DFT-PBE run on cerussite (PbCO3) (Pnma) finished: average electron effective mass = 0.67 m0
DFT-r2SCAN run on hcp Hf (P63/mmc) (remark: without LO-TO splitting) finished: ω_max(Γ) = 92 cm-1
PBE+U run on NaV₆CuO₁₂ (#3) finished: maximum local spin moment = 1.860 μ_B
GFN1-xTB (tight binding) run on CSi3 (R-3m) finished: volume per atom = 16.3 Å³/atom